Simulation summary

According to r2SCAN+rVV10, the band of the symmetric Hf-N stretch of N bonded to two C and Hf (mixed with the rock of CH3 bonded to N; symmetric N-C stretch of CH3 bonded to N; one mode per cell) at the reacting site after the step Zn-O-H* + Hf(NMe2)4 → Zn-O-Hf(NMe2)3* + HNMe2 (earlier: ZnMe2 binds at O-H and loses Me as CH4, then H2O replaces the grafted group's Me with OH, releasing CH4) on Q³ α-cristobalite SiO2(101) surface (4.9 SiOH nm⁻²) (computational cell 1.6 nm² in area) (remark: such values missed their lab check in r2SCAN+rVV10; the product may have lower forms) has a harmonic frequency of 536 cm^-1 and a harmonic wavenumber ν̃ of the deuterated analogue (D instead of H) of 474 cm^-1.

At the r2SCAN+rVV10 level, a gain peak (mostly the symmetric N-H stretch of weakly hydrogen-bonded NH2 bonded to Si) in the infrared difference spectrum (after less before, reacting groups only, field normal to the surface, 20 cm-1 line width) of the step N-H* + SiPh(OMe)3 → N-SiPh(OMe)2* + MeOH on (0001) face of beta-Si3N4 carrying 6.0 NH2 sites and 6.0 NH sites per nm² (computational cell 1.5 nm² in area) (remark: such values missed their lab check in r2SCAN+rVV10; the product may have lower forms) shows a harmonic frequency of 3476 cm^-1.

At the rev-vdW-DF2 level, the band of the O-H stretch of OH bonded to Ga (one mode per cell) at the reacting site after the step O-H* + O-ZnEt* → (O)2Zn* + C2H6 (earlier: ZnEt2 binds at O-H and loses Et as C2H6) on amorphous InGaZnO4 slab bearing 6.9 OH per square nanometer of surface (computational cell 1.2 nm² in area) (remark: such values missed their lab check in r2SCAN+rVV10; one small patch, and a learned potential made the glass; the product may have lower forms) shows a harmonic frequency of 3674 cm^-1.

According to rev-vdW-DF2, the band of the antisymmetric Ru-C stretch of CH2 bonded to C and Ru (mixed with the skeletal bend at C bonded to three C and Ru; torsion of CH3 bonded to C; 2 modes per cell) at the reacting site after the step Ru(dmbd)(CO)3 → Ru(dmbd)(CO)2* + CO* (dmbd = 2,3-dimethylbutadiene) on bare W(110) surface (computational cell 1.1 nm² in area) (remark: such values missed their lab check in r2SCAN+rVV10; the product may have lower forms) has an intensity-weighted band centre (harmonic) of 321 cm^-1.

According to PBEsol at r2SCAN's lattice, B on the Mg site paired with Li on the Mg site (B(Mg)–Li(Mg)) in B1 MgO (charge 0, Cs symmetry, local vibrational mode: the 2nd highest of 4) (remark: its lab check passed, but had no case like this) has a harmonic vibrational frequency of 1083 cm^-1.

According to r2SCAN+rVV10, the band of the symmetric stretch of H bonded to Ge and Si (one mode per cell) at the reacting site after the step Ge2H6(g) → Ge2H5* + H* (at the two atoms of one dimer (bare Si and bare Ge)) on bare Si(001)-2×1 (computational cell 2.4 nm² in area) (remark: the product may have lower forms) has a harmonic frequency of 926 cm^-1 and a harmonic wavenumber ν̃ of the deuterated analogue (D instead of H) of 659 cm^-1.

At the hybrid DFT (HSE06) level, N on the S site paired with P on the S site (N(S)–P(S)) in 2H-MoS2 (2H polytype, at the measured lattice, charge 0, C3v symmetry, local vibrational mode: the highest of 2, 2-fold degenerate) (remark: the structure may be metastable in r2SCAN) shows a harmonic vibrational frequency of 668 cm^-1.

According to DFT (r2SCAN), B on Si's site next to B on Si's site in 4H-SiC in P63mc (4H polytype, charge -1, C1 symmetry, local vibrational mode: the highest of 5, mostly of atoms other than the defect's B and B, in a phonon gap) (remark: its lab check passed, but had no case like this) has a harmonic vibrational frequency of 718 cm^-1, a harmonic frequency with both ¹¹B atoms of the defect replaced by ¹⁰B of 719 cm^-1 and a harmonic frequency with ¹³C replacing one ¹²C atom 1.65 Å from the defect's B of 711 cm^-1.